Within DFT (PBEsol), NaGe3 (#221) is found to have a longitudinal sound speed in the polycrystalline material of 3.906 km/s, a polycrystalline transverse sound velocity of 1.878 km/s and a Debye temperature from elastic constants of 236.0 K.
Within DFT (PBE), B2 IrAl (#221) (at 5 GPa) is found to have a bulk modulus B of 252 GPa.